DFT results

tetragonal ZnGa2SiN4 in I-42m, #121 by r²SCAN => computed energy gap 3.00 eV
LiAg2SbS4 in I-4, -0.5% uniaxial strain along [110] by DD-r2SCANH => computed energy gap 2.31 eV
trigonal ordered ZnS0.625Te0.375 in P3m1, #156 by HSE => computed energy gap 1.19 eV
tetragonal CsKSe in P4_2/mmc, #131, at the lattice parameters of CsRbSe by HSE => computed energy gap 2.32 eV
monoclinic In4I2BrCl in Cm, #8 by GGA-PBEsol => computed energy gap 0.00 eV
orthorhombic BaCaZnAs2 in Cmc2_1, #36 by HSE => computed energy gap 1.09 eV
Zr2ZnN in P63/mmc by HSE12s => computed energy gap 0.00 eV
triclinic AgAlSiTeSe3 in P1, #1 by HSE => computed energy gap 2.70 eV
trigonal SiAsH in P3m1, #156 by r2SCAN+D3(BJ) => computed energy gap 2.28 eV
Ga6As5Sb in P-4m2 by TASK => computed energy gap 1.19 eV
trigonal CoCu2In2 in P3m1, #156, pressure: 16 GPa by HISS => computed energy gap 0.00 eV
hexagonal Ti2Te in P6_3/mmc, #194, at the lattice parameters of Pt2Te by GGA-PBEsol => computed energy gap 0.00 eV